According to r²SCAN+D3(BJ), Pd₃Te₂Se₂ [No. 8] has a density of states within about 0.4 eV of the Fermi level of 0.407 states/eV per atom and an energy of mixing from Pd3Te4 and Pd3Se4 in the R-3m structure of 1.821 meV/atom. According to DFT-HSE06, a substitutional antimony impurity at the silicon site (4-fold site) in ScPt₂Si₂ [No. 129] (1 of 16 replaced) has a density of states within about 0.4 eV of the Fermi level of 0.307 states/eV per atom. According to rev-vdW-DF2, neutral interstitial scandium in ScPd₅S [No. 123] (cell size N_atoms = 28) has a density of states within about 0.4 eV of the Fermi level of 0.401 states/eV per atom. At the OFR2 level, a substitutional sulfur impurity at the phosphorus site in TaRhP [No. 62] (1 of 8 replaced) shows a density of states within about 0.4 eV of the Fermi level of 0.539 states/eV per atom. At the DFT (LDA) level, a substitutional platinum impurity at the nickel site (next to 6 Al and 7 Ni) in Ni₅Al₃ [No. 65] (1 of 20 replaced) shows a density of states within about 0.4 eV of the Fermi level of 0.442 states/eV per atom. According to optB86b-vdW, Hg substituting for Al (site 1 of 2) in CuAl3 [I4/mmm] (1 in 24) has a density of states within about 0.4 eV of the Fermi level of 0.360 states/eV per atom. According to rVV10, Ba₂MgAg₃Sn₄ [No. 21] has a density of states within about 0.4 eV of the Fermi level of 0.431 states/eV per atom. At the HISS level, a substitutional bismuth impurity at the titanium site in 211 MAX phase Ti₂AlC (1 of 16 replaced) shows a density of states within about 0.4 eV of the Fermi level of 0.271 states/eV per atom. At the DFT-r2SCAN level, C substituting for N (next to 3 Ti and 3 Zr) in ZrTi2VN4 [R-3m] (1 in 16) shows a density of states within about 0.4 eV of the Fermi level of 0.429 states/eV per atom. According to rev-vdW-DF2, Y4PoTe3 [Pm-3m] has a density of states within about 0.4 eV of the Fermi level of 0.569 states/eV per atom, a shear modulus (Hill average) of 20.37 GPa, a Young's modulus (Hill average) of 55.20 GPa, a highest zone-centre vibration of the computed cell of 167.3 cm⁻¹ and a Poisson's ratio (Hill average) of 0.355. According to r²SCAN+SOC, a neutral missing titanium atom in TiTaWRu [No. 99] (cell size N_atoms = 32) has a density of states within about 0.4 eV of the Fermi level of 0.632 states/eV per atom. At the optB88-vdW level, V substituting for Au in δ-AuSn [P63/mmc] (1 in 16) (remark: doubtful) shows a density of states within about 0.4 eV of the Fermi level of 0.412 states/eV per atom and a net spin moment of the cell of 3.159 μB. According to r²SCAN+SOC, RuCoCu₂Al₆ [No. 156] has a density of states within about 0.4 eV of the Fermi level of 0.387 states/eV per atom. According to DFT-HSE06, Pb₂TiNbO₆ [No. 123] has a density of states within about 0.4 eV of the Fermi level of 0.226 states/eV per atom. According to OFR2, Sr₂PtPd₃ [No. 166] has a density of states within about 0.4 eV of the Fermi level of 0.463 states/eV per atom. According to DFT-HSE06, As substituting for Ge in SnPtGe [F-43m] (1 in 8) has a density of states within about 0.4 eV of the Fermi level of 0.355 states/eV per atom. According to HISS, a neutral O interstitial in Ti9ZnIn2 [P4/mmm] (24-atom cell) has a density of states within about 0.4 eV of the Fermi level of 0.643 states/eV per atom. According to DFT-r2SCAN, Re2WNi12 [I4/m] has a density of states within about 0.4 eV of the Fermi level of 0.885 states/eV per atom and an energy of mixing from ReNi4 and WNi4 in the I4/m structure of -2.456 meV/atom. According to DFT-r2SCAN, a neutral missing lanthanum atom in MgLa₂MoO₆ [No. 148] (cell size N_atoms = 30) has a density of states within about 0.4 eV of the Fermi level of 0.275 states/eV per atom, a spin polarisation near the Fermi level of 78.66 %, a net spin moment of the cell of 3 μB and a largest spin moment on one atom of 0.888 μB. At the DFT-HSE06 level, Ru2CoNiAl4 [P4/mmm] shows a density of states within about 0.4 eV of the Fermi level of 0.178 states/eV per atom. According to DFT-PBEsol, a substitutional tin impurity at the indium site in Hf₆PdIn₂ [No. 189] (1 of 6 replaced) has a density of states within about 0.4 eV of the Fermi level of 0.921 states/eV per atom. According to rMS-RPBEl, a neutral Pt vacancy in Ti3Pt4Si4 [C2/m] (33-atom cell) has a density of states within about 0.4 eV of the Fermi level of 0.509 states/eV per atom. According to AM05, purple gold (AuAl₂) has a density of states within about 0.4 eV of the Fermi level of 0.297 states/eV per atom. At the DFT-HSE06 level, Hf₃Zr₃CN₅ [No. 156] shows a density of states within about 0.4 eV of the Fermi level of 0.242 states/eV per atom. According to r²SCAN+SOC, a neutral missing iridium atom (site 2 of 2) in ordered Mg₁.₅Zn₀.₅IrSi [No. 156] (cell size N_atoms = 32) (remark: doubtful) has a density of states within about 0.4 eV of the Fermi level of 0.174 states/eV per atom. According to DFT-HSE06, a substitutional lanthanum impurity at the barium site in Ba₂Cu₆P₃ [No. 189] (1 of 6 replaced) has a density of states within about 0.4 eV of the Fermi level of 0.174 states/eV per atom. According to DFT (LDA), TiCu₂Al [No. 99] has a density of states within about 0.4 eV of the Fermi level of 0.470 states/eV per atom. At the DFT-PBEsol level, a neutral Pt vacancy in Mg3Pt2Au [P4/mmm] (54-atom cell) shows a density of states within about 0.4 eV of the Fermi level of 0.264 states/eV per atom. At the DFT (LDA) level, a substitutional lithium impurity at the nickel site in Pt₃NiCuAl₃ [No. 146] (1 of 4 replaced) shows a density of states within about 0.4 eV of the Fermi level of 0.412 states/eV per atom. According to DFT-PBEsol, a substitutional platinum impurity at the iron site in ScFe₄P₂ [No. 136] (1 of 16 replaced) has a density of states within about 0.4 eV of the Fermi level of 0.928 states/eV per atom, a spin polarisation near the Fermi level of -5.48 %, a net spin moment of the cell of 11.69 μB and a largest spin moment on one atom of 1.394 μB. According to DFT-r2SCAN, Rh substituting for Al in A15 Nb3Al [Pm-3n] (1 in 8) has a density of states within about 0.4 eV of the Fermi level of 1.081 states/eV per atom. At the BLYP level, Hf₂Si [No. 140] shows a density of states within about 0.4 eV of the Fermi level of 0.475 states/eV per atom.